| Formula | Space group | Method | Formation energy [eV/atom] |
|---|---|---|---|
| Be$_{3}$P$_{4}$O$_{13}$ | P1, triclinic | r2SCAN | -2.55 |